Relaxed structures from a DFT study of the aqueous oxidation of the Ga-P bond of Ga(OH)2(H2O)-PH2 (a cluster model of GaP) by H2O2; 6 further explicit waters, multistep oxidation

They can include metastable forms and fragments. Learned potentials proposed many of the starting structures.

The reactants' complex (1 Ga, 20 H, 11 O and 1 P atoms, singlet), relaxed in B3LYP-D4 in a continuum of water:
33
pbc="F F F"
O -2.043 0.089 0.062
Ga -0.93 -0.564 -1.409
O -1.118 -2.389 -1.048
O 0.79 0.015 -0.899
P -1.589 0.217 -3.511
O 0.562 2.655 1.21
O 1.48 2.343 0.144
O 2.295 0.104 -3.257
O -1.384 -0.851 2.398
O 2.011 -1.189 1.128
O -1.945 2.703 0.181
O 0.97 0.593 2.857
O -0.084 -3.038 1.358
H -1.795 -0.261 0.985
H -0.826 -2.935 -1.793
H -0.624 -0.302 2.696
H 1.367 0.027 -1.696
H -1.65 1.576 -3.096
H -2.975 -0.026 -3.3
H 0.732 1.936 1.886
H 1.121 1.486 -0.248
H 1.627 0.082 -3.961
H 2.823 -0.696 -3.403
H -0.964 -1.706 2.123
H -2.076 1.094 0.122
H 1.606 -0.766 0.314
H 2.957 -1.286 0.943
H -1.045 2.761 0.592
H -2.549 3.114 0.818
H 1.495 -0.06 2.322
H 1.443 0.708 3.694
H 0.771 -2.557 1.34
H -0.455 -2.878 0.449

The products' complex (1 Ga, 20 H, 11 O and 1 P atoms, singlet), relaxed in B3LYP-D4 in a continuum of water:
33
pbc="F F F"
O -0.582 0.892 0.886
Ga -0.951 -0.337 -0.565
O 1.423 3.288 -1.452
O 0.185 -1.767 -0.135
P 0.006 3.681 -1.79
O -0.593 0.477 -2.16
O -2.743 -0.696 -0.301
O 2.147 0.187 -2.854
O -3.198 -2.601 1.636
O -1.003 -0.156 3.247
O -0.429 -2.635 2.324
O 2.652 -0.721 -0.302
O 1.86 1.715 0.712
H -0.765 0.523 1.81
H 1.776 2.299 -0.083
H 1.793 -1.213 -0.186
H 0.105 -2.492 -0.774
H -0.966 3.181 -0.909
H -0.423 3.276 -3.065
H -0.205 5.072 -1.783
H -3.196 -0.909 -1.131
H 2.273 -0.534 -3.488
H 0.348 0.378 -2.42
H -3.065 -1.925 0.927
H -2.294 -2.758 1.972
H -0.798 -1.102 3.037
H -1.945 -0.145 3.478
H -0.119 -2.383 1.41
H 0.239 -3.232 2.692
H 3.357 -1.311 0.003
H 2.454 -0.179 -1.991
H 2.28 0.886 0.383
H 0.378 1.242 0.875

An intermediate (1 Ga, 20 H, 11 O and 1 P atoms, singlet), relaxed in B3LYP-D4 in a continuum of water:
33
pbc="F F F"
O -1.282 -2.24 1.333
Ga -1.387 -0.444 0.878
O 0.543 0.014 0.859
O -0.402 3.65 -0.28
P -2.457 1.092 2.275
O -1.893 -0.26 -0.956
O -1.967 -1.503 -1.703
O 2.495 -1.814 1.825
O 1.601 0.247 -1.549
O 0.866 2.421 1.77
O 0.842 -3.574 0.348
O 0.582 -2.284 -2.057
O -0.581 1.673 -2.182
H -2.149 -2.672 1.324
H 0.707 0.935 1.26
H 0.06 4.406 -0.671
H -0.479 2.987 -1.01
H -3.754 0.595 1.965
H -2.491 2.107 1.281
H 0.75 -2.783 -1.217
H -1.143 0.936 -1.797
H 1.814 -1.137 1.628
H 2.415 -1.979 2.776
H 0.967 0.055 -0.054
H 2.469 0.672 -1.617
H 1.795 2.694 1.79
H 0.45 2.942 1.031
H 0.011 -3.162 0.705
H 1.545 -3.105 0.847
H -1.01 -1.758 -1.847
H 1.078 -1.445 -1.952
H -0.933 1.858 -3.065
H 0.937 0.872 -1.938

An intermediate (1 Ga, 20 H, 11 O and 1 P atoms, singlet), relaxed in B3LYP-D4 in a continuum of water:
33
pbc="F F F"
O -0.918 -1.844 1.828
Ga -1.208 -0.132 1.156
O 0.439 0.704 1.783
O 0.854 3.047 -1.539
P -3.076 1.163 1.672
O -0.832 -0.149 -0.731
O -1.58 -1.227 -1.355
O 0.446 -2.969 -1.717
O 2.535 -0.528 0.83
O 0.656 3.225 1.151
O 1.269 -2.968 0.875
O -1.763 2.151 -1.842
O 1.654 0.359 -1.627
H 0.149 -3.849 -1.99
H 0.537 1.688 1.561
H 1.27 2.163 -1.651
H -0.101 2.864 -1.706
H -3.39 0.452 2.863
H -3.938 0.384 0.851
H -1.492 1.294 -1.424
H 0.729 0.084 -1.386
H -0.866 -1.907 -1.507
H 0.795 -3.084 -0.797
H 1.281 0.239 1.456
H 2.396 -0.26 -0.109
H 1.45 3.642 1.519
H 0.787 3.224 0.163
H 1.531 -3.754 1.376
H 0.423 -2.626 1.294
H -1.722 -2.385 1.818
H -2.386 2.548 -1.215
H 1.854 -0.084 -2.465
H 2.219 -1.462 0.865

An intermediate (1 Ga, 20 H, 11 O and 1 P atoms, singlet), relaxed in B3LYP-D4 in a continuum of water:
33
pbc="F F F"
O -1.251 -1.707 -1.771
Ga 0.054 -1.275 -0.515
O -0.478 -0.386 1.05
O 0.527 0.427 -1.501
P -0.033 -3.701 0.65
O 1.837 -1.925 -0.716
O 2.748 -0.979 -1.354
O -2.71 1.134 0.464
O 1.492 1.174 1.944
O -3.151 0.156 -2.091
O 0.722 2.693 -0.224
O 3.773 0.202 0.819
O -1.786 3.664 0.317
H -1.677 -2.561 -1.606
H -0.784 -0.995 1.739
H 1.47 0.244 -1.729
H 0.539 1.306 -0.993
H 0.302 -4.82 -0.14
H 0.812 -3.932 1.755
H -1.251 -4.161 1.193
H 3.186 -0.553 -0.561
H -1.908 0.608 0.706
H -2.919 0.838 -0.454
H 0.742 0.557 1.709
H 1.405 1.37 2.889
H -2.854 0.756 -2.791
H -2.439 -0.539 -2.025
H 1.029 2.347 0.644
H -0.162 3.101 -0.044
H 2.978 0.538 1.305
H 4.183 -0.441 1.418
H -2.196 2.757 0.355
H -2.2 4.1 -0.443

The products' complex (1 Ga, 20 H, 11 O and 1 P atoms, singlet), relaxed in B3LYP-D4 in a continuum of water:
33
pbc="F F F"
O -1.576 1.508 0.079
Ga -0.722 -0.25 -0.618
O 0.053 3.436 -0.731
O 0.924 0.245 0.128
P 1.438 3.096 -1.23
O -1.103 0.184 -2.392
O -1.907 -1.296 0.383
O 0.996 0.199 -4.082
O -0.487 -2.325 2.439
O -1.583 1.516 2.767
O 0.771 0.157 2.759
O 1.174 -3.44 0.624
O 0.177 -2.011 -1.372
H -1.625 1.533 1.075
H -0.434 -2.555 -1.893
H 0.593 -3.114 1.364
H 1.647 -0.304 -0.207
H 1.492 2.024 -2.132
H 2.361 2.769 -0.223
H 2.042 4.164 -1.918
H -2.625 -0.754 0.742
H 0.215 0.195 -3.466
H -1.601 1.012 -2.453
H -1.076 -1.962 1.722
H 0.02 -1.537 2.73
H -0.728 1.032 2.895
H -2.264 0.929 3.13
H 0.924 0.217 1.767
H 1.583 0.468 3.186
H 1.016 -4.395 0.571
H 0.747 -0.403 -4.798
H 0.547 -2.61 -0.655
H -0.992 2.272 -0.192
